Calculated properties

GaN covered by a-La₀.₆Si₀.₄O₁.₇
functional: r²SCAN with hybrid band edges
remark: a learned potential made the glass; this method failed a lab check: barrier for electrons
CBO (La₀.₆Si₀.₄O₁.₇ minus GaN): 2.57 eV

ZrB₂ deposited on CdTe (110)
functional: r²SCAN with HSE06 band edges
remark: this method failed a lab check: a barrier's change between two contacts on one III–V crystal; this method failed a lab check: a barrier's change between two nitrides or other such compounds on Si or Ge
Schottky barrier to the conduction band: -0.205 eV
Schottky barrier to the valence band: 1.45 eV